Simulation summary

r2SCAN meta-GGA predicts that an O atom (bonded to 2 In and 1 Ga; 3.51 Å from the defect) at an O vacancy (charge +2; the missing O was bonded to 3 In; nearest metals In at 1.8 Å, In at 2.1 Å, In at 2.5 Å, In at 3.3 Å and Ga at 3.3 Å) in amorphous In-Ga mixed oxide with a molar In-to-Ga ratio of 2:1 (remark: such values missed their lab check; a learned potential made the glass; includes a lasting rearrangement of the glass) has a ¹⁷O C_Q of 4.13 MHz and a quadrupole asymmetry parameter η of 0.14. r²SCAN+rVV10 predicts that the reaction Si-O + CH3OH → Si-OCH3 + H-O of one molecule with one Si-O bond in Si42C10O64 model of amorphous silicon oxycarbide containing 9 at.% carbon and no hydrogen (single 1.67 Å bond picked for low TS energy, attacked Si 4-fold coordinated by O, leaving O 2-fold coordinated by Si, bond angle at that O 133°) (remark: the glass is a bond-switching model; other bonds change too) has a zero-point correction ΔE_ZPE for the intact molecule adjacent to the bond before reaction (vs. isolated molecule and pristine glass) of 0.08 eV. r²SCAN molecular dynamics predicts that one impact of a neutral 35 eV Ar atom on single WSe2 sheet (impact along the surface normal, target point offset 0.1 Å from the center of the largest top-layer opening, initial lateral distances 1.81 and 1.94 Å to top Se atoms, substrate temperature 0 K, depths referenced to the highest host atom, positive inward) (remark: one trajectory, not a mean) has a distance from the projectile to the nearest atom at 28.4 fs of 1.96 Å, a distance from the projectile to the nearest atom at 36.9 fs of 2.14 Å, a distance from the projectile to the nearest atom at 83.9 fs of 2.34 Å, a distance from the projectile to the nearest atom at 186 fs of 2.81 Å, a distance from the projectile to the nearest atom at 237.3 fs of 2.74 Å and a distance from the projectile to the nearest atom at 265.1 fs of 4.10 Å. PBEsol on HSE06 geometries gives a complex of a Li dopant on a Zn site and a Mg dopant on a Zn site in InGaZnO4 (IGZO) [P2/m] (Ga and Zn ordered in rows, charge +1, spin 1, about Cs symmetry, nucleus: In with 6 O at 2.15 to 2.26 Å, 3.1 Å from the atom with the most spin, mean of 2 alike) a ¹¹⁵In nuclear quadrupole coupling constant of 197 MHz and a spin-up minus spin-down electron count in the atom's Voronoi cell of -0.001 electrons. r²SCAN ΔSCF on r²SCAN+rVV10 geometries gives an N atom (in C4H10N; bonded to 2 C, and to Ti of the surface) of the adsorbed product of the step Ta(NtBu)(NEt2)3 → Ta(NtBu)(NEt2)2* + NEt2* on clean TiN(100) surface (adsorption density 0.86 nm⁻²) (remark: not checked against measurements; the product may have lower forms) an initial-state part of the N 1s shift (relative to N bonded to 2 C and Ta in gaseous Ta(NtBu)(NEt2)3, after adding the adsorbate-free surface's work function) of -0.41 eV. RPBE gives F/TaC(100) (single adatom, bare surface) (remark: the same calculation in r2SCAN+rVV10 missed its lab check on barriers) an activation energy for adatom hopping along the easiest direction of 1.181 eV. ωB97M-V/SMD//B3LYP-D4 with no outer waters predicts that [Cr(C6H4O2)(OH)(H2O)3]⁰(aq) (octahedral, quartet, ligand bound by 2 phenolic O; ligand, in any protonation state: catecholate) has a Cr–O (ligand phenolic) Wiberg bond order of 0.52, a WBI(Cr–OH) of 0.61, a smallest Wiberg bond order among the Cr–OH2 bonds of 0.22 and a maximum Cr–OH₂ Wiberg bond index of 0.24. r2SCAN meta-GGA predicts that an O atom (bonded to 2 In and 2 Zn; 3.72 Å from the defect) at an O vacancy holding one H (charge +1; as H on metal; the missing O was bonded to 5 Zn; nearest metals Zn at 1.9 Å, Zn at 2.0 Å, Zn at 2.1 Å, Zn at 2.4 Å and Zn at 2.5 Å) in amorphous In-Zn mixed oxide with a molar In-to-Zn ratio of 1:2 (remark: not checked against measurements; a learned potential made the glass; without the cell's charged background, about 0.2 eV higher per unit of positive charge; with the core hole its sign may differ) has an initial-state O 1s core-level binding energy shift relative to the O average in the defect-free film of -0.47 eV and an initial-state O 1s core-level binding energy shift relative to the same atom in the defect-free structure of -0.13 eV. r2SCAN meta-GGA gives N on O's site next to a vacancy of Y in cubic Y2O3 [Ia-3] (charge +1, C1 symmetry, further mode above the host's phonon bands: the 2nd highest of 2 calculated, largest on an O with 3 Y as neighbours) (remark: the defect has a further local mode, which wasn't calculated) a harmonic vibrational frequency of 648 1/cm. rev-vdW-DF2//r²SCAN+rVV10 predicts that the ligand transfer F* + SiCl3(CH3) → Cl* + SiFCl2(CH3), which hands Cl to a top In atom (originally bonded to 6 F) on InF3(01-12) (surface area of 1.17 nm² per cell) (remark: not checked against measurements) has an adsorption energy before reaction (negative if bound) of -0.41 eV, a ΔEr from isolated reactants to desorbed products of -0.81 eV, a ΔE_rxn (separated reactants → adsorbed products, before desorption) of -1.00 eV and an E_des of the gaseous product of 0.19 eV. r2SCAN meta-GGA gives a self-supporting film (orientation (100), thickness 2.9 nm) of AuAl2 (purple plague) [Fm-3m] (19-layer slab, Al-terminated on both sides) (remark: this method missed its lab check on elements' work functions) a workfunction ϕ of 4.28 eV. LAK with a full core hole on r²SCAN geometries predicts that an O atom (of a hydroxyl; neighbours Ga at 2.15 Å (which has 5 O), In at 2.16 Å (5 O), In at 2.35 Å (6 O); H at 0.979 Å; 0.98 Å from the defect) at interstitial H (charge +1; as a hydroxyl; nearest metals Ga at 2.5 Å, In at 2.6 Å, In at 2.9 Å, Ga at 3.1 Å and Ga at 3.2 Å) in amorphous In-Ga mixed oxide with a molar In-to-Ga ratio of 1:1 (remark: such values missed their lab check; a learned potential made the glass) has an O K-edge XAS onset shift vs. the same atom in the defect-free structure of 2.22 eV and a shift in the center of gravity of the O K-edge absorption relative to the same atom without the defect of 0.64 eV. LAK on r²SCAN geometries gives an O atom (bonded to 1 Ga and 2 Zn; 3.50 Å from the defect) at an O vacancy holding one H (charge -1; as H on metal; the missing O was bonded to 1 In, 1 Ga and 1 Zn; nearest metals Ga at 1.8 Å, Zn at 2.1 Å, In at 2.6 Å, Zn at 3.0 Å and Ga at 3.2 Å) in a-In–Ga–Zn–O with cation ratio In:Ga:Zn = 1:2:1 (remark: such values missed their lab check; a learned potential made the glass; it may ionize in a larger cell; metals trap two of the electrons, and in HSE06 such forms are almost never as stable as charge +1) a ¹⁷O C_Q of 4.70 MHz. r²SCAN+rVV10 gives an unsupported w-AlN(0001) film (P6_3mc, 7 cation layers) (2×2 cell, 3 OH⁻ on the positive face and 3 H⁺ on the negative face, 1 Ga substituting Al per 33 Å² cell, dopants in the outermost cation layer of the negative face) (remark: not checked against measurements; sensitive to the arrangement of H; the k-mesh can miss a band edge) an ionisation energy EI on the P+ side of 5.37 eV, an E_vac − E_VBM at the negative polar surface of 3.52 eV, an electron affinity (EA) on the face with positive polarisation charge of 2.72 eV, an electron affinity of the negative polar surface of 0.87 eV and a calculated band gap Eg (counting any surface states) of 2.66 eV. HSE06 hybrid DFT gives Ca on Al's site in InAl3As4 [P-43m] (an ordered alloy) (remark: not converged with the cell's size; not checked against measurements) a 300 K emission peak width (FWHM) for capture of a CBM electron by the 0 charge state of 0.29 eV. r²SCAN+rVV10//rev-vdW-DF2 predicts that *H2O → *OH + *H on C6H6*-precovered Mo(110), 1.7 C6H6* nm⁻² (in-plane cell area 1.75 nm²) (remark: not checked against measurements) has a ΔE_rxn (species adsorbed separately) of -1.53 eV. HSE06 hybrid DFT predicts that a complex of an In dopant on a Hf site and a Nb dopant on a Hf site in baddeleyite-type hafnium oxide (spin magnetic moments of 1 and 0 μB in charge states +1 and 0, respectively) (remark: the host also self-traps holes; such energies were too low in their lab check) has an E_opt (vertical), hole photoionization to the valence band from charge +1 of 1.66 eV. PW6B95-D3(BJ)//ωB97X-D3(BJ) gives the gas-phase reaction between Ga(C2H5)3 and atomic O yielding Ga(CH3CH)(C2H5)2 and OH by abstraction (remark: the same calculation in ωB97M-V missed its lab check on activation energies; the saddle lies below the separated products) an activation enthalpy at 298 K relative to the separated reactants on the triplet surface of -104.9 kJ mol⁻¹. r²SCAN+rVV10 gives the etch step CHF3(g) → CHF2 (on 1 As) + F (on 1 Ga) (CHF3 breaking its C-F bond) on pristine In0.5Ga0.5As(110) (simulation cell of 1.46 nm²) (remark: the alloy is an ordered stand-in; charges from the smooth valence density) a Bader charge of the reacting Ga atom at the transition state of 0.93 e, a Bader charge of the reacting C atom at the transition state of 1.54 e and a Bader charge of the reacting F atom at the transition state of -0.70 e. r2SCAN meta-GGA predicts that amorphous SiO2 with one OH group to six Si, containing one interstitial Ir atom (q = 0, cell-to-cell mean) (remark: not checked against measurements; the glass is a bond-switching model; a lower path may be missing) has an activation barrier for moving 10 Å from the ground-state site of 2.58 eV. HSE06 on r²SCAN geometries (VASP) predicts that Na substituting for Cd at the I2 intrinsic stacking fault on (0001) in CdSe (cadmium selenide) [P6_3mc] (net charge -1 e) (remark: not checked against measurements; uncertain by about 0.01 eV from the potential step across the fault) has a dopant segregation energy at the site closest to the fault plane, taken from the side of the polar fault with the lower dopant energy, negative values meaning segregation is favored of 0.033 eV and a minimum segregation energy over sites near the planar fault, for the side of the polar fault on which the defect has the lower energy, negative if bound to the fault of 0.008 eV. optB88-vdW//rev-vdW-DF2 predicts that the splitting of H from the hfac ligand of Ir(hfac)* onto iridium(100), giving Ir(CF3C(O)CC(CF3)O)* + H* (hfac: hexafluoroacetylacetonate) (remark: this method puts whole depositions too far uphill) has a ΔE_rxn (species adsorbed separately) of -0.29 eV. optB88-vdW//rev-vdW-DF2 predicts that the CH3C(C)NC adsorbate on the CoAl(110) slab with mixed Al–Co termination and a pre-existing adlayer of 3.3 AlCl units per nm² (in-plane cell area 0.91 nm²) (remark: the same calculation in rev-vdW-DF2 missed its lab check on clean surfaces; the program warned about an electronic state) has a weakening of adsorption relative to the clean surface (positive if weaker) of -0.15 eV. optB88-vdW//rev-vdW-DF2 gives the reaction Al(CH3CH(CH2)CH3)3(g) + Ru(C6H6)(chd)(g) → RuAl(s) + 2 C6H6(g) + 3 CH3C(CH2)CH3(g) + 5/2 H2(g) (chd: 1,3-cyclohexadiene) (remark: this method missed its lab check, putting depositions too far uphill) an electronic contribution to the reaction energy of -0.25 eV, a reaction free energy at 200 °C with each gas at 1 bar of -4.64 eV, a reaction free energy at 300 °C with each gas at 1 bar of -5.41 eV and a reaction free energy at 400 °C with each gas at 1 bar of -6.19 eV. r²SCAN+rVV10 predicts that the etch step (*Si)SiH3 → *SiH + SiH2(g) (SiH2 leaving; once the site has reacted with 2 H2) on slab of Si(110) whose top-layer atoms are each capped with one H (simulation cell of 1.25 nm²) (remark: this method missed its lab check on desorption; may include the relief of strain in an etched pit) has a ΔE_rxn (to separated products) of 2.13 eV. HSE06 hybrid DFT predicts that substitutional Al on the Sn site in a freestanding puckered SnSe monolayer (remark: a lower bound, as the guest's own compounds aren't counted; not checked against measurements) has a neutral dopant formation energy in Sn-rich conditions with fcc Al as the dopant reference of -0.15 eV and a neutral dopant formation energy in Se-rich conditions with fcc Al as the dopant reference of -0.94 eV. PBEsol on HSE06 geometries gives a germanium–oxygen divacancy in hexagonal germanium dioxide (charge +1, spin 1/2, about C1 symmetry, nucleus: O with 1 Ge at 1.77 Å, with the most spin) an isotropic ¹⁷O HFCC of -16.2 MHz, an anisotropic part b of the ¹⁷O hyperfine interaction (A∥ = a_iso + 2b) of -116 MHz, a ¹⁷O nuclear quadrupole coupling e²Qq/h of -11.6 MHz and a spin-up minus spin-down electron count in the atom's Voronoi cell of 0.814 electrons. harmonic transition-state theory on r²SCAN+rVV10//rev-vdW-DF2 predicts that SiHCl* dissociation to SiH* and Cl* on C54-phase TiSi2(131) with mixed Si/Ti termination (indexed with a < b < c) (remark: the same calculation in rev-vdW-DF2 missed its lab check on barriers; the saddle has no imaginary mode on a rigid slab) has a base-10 logarithm of the forward reaction rate constant in s⁻¹ at 200 °C of 12.4, a base-10 logarithm of the forward reaction rate constant in s⁻¹ at 300 °C of 12.4, a base-10 logarithm of the forward reaction rate constant in s⁻¹ at 400 °C of 12.4 and a log10(k_rev/s⁻¹) at 300 °C, per site at unit coverages of 7.1. r²SCAN on r²SCAN+rVV10 geometries gives a C atom (bonded to 3 H and C; one of 5 alike) of intact adsorbed Ta(OEt)5 on surface-hydroxylated (0001) α-Al2O3 (areal density of bridging OH = 15.3 nm⁻²) (adsorption density 0.73 nm⁻²) a Q_Bader of C (ground state) of 0.06 e, a C Bader charge (core-hole state, incl. hole charge) of -1.08 e, an extra electrons in the adsorbate's Bader volumes with the core hole relative to the ground state (overestimate of charge transfer) of 0.08 and a CLS_max − CLS_min for C 1s over like atoms (initial state) of 0.39 eV. RPBE at r²SCAN's lattice gives Ga on Sn's site next to interstitial H in rutile SnO2 [P42/mnm] (charge 0, Cs symmetry, local vibrational mode: the 2nd highest of 4, a bend or wag of H across its bond to O) a harmonic vibrational frequency of 1077 1/cm. r2SCAN meta-GGA predicts that a self-supporting film (orientation (0001), thickness 1.03 nm) of Al3 Pd2 [P-3m1] ([11-20] transport at 300 K, 10 atomic layers, two Al-terminated surfaces with an as-cut outer Al–Pd interlayer distance of 1.02 Å) (remark: not checked against measurements) has a ballistic Landauer conductance per width of 6.75 G₀/nm, a conductance per unit cross-section in the ballistic limit of 0.507 ×10¹⁵ S/m², an area-normalized ballistic conductance relative to bulk of 0.942 and a conductivity relative to bulk at the same constant relaxation time of 0.992. r²SCAN+rVV10 predicts that the band of the symmetric N-C stretch of CH3 bonded to N (one mode per cell) at the reacting site after the step O-Hf(C5H5)(NMe2)2* → O-HfH(C5H5)(NMe2)* + MeN=CH2 (earlier: HfCp(NMe2)3 binds at O-H and loses NMe2 as HNMe2) on α-cristobalite SiO2(101) with 4.9 single silanols per nm² (1.6 nm² cell) (remark: not checked against measurements; the product may have lower forms) has an infrared intensity I⊥ (per cell, field perpendicular to the surface plane) of 8.2 km/mol.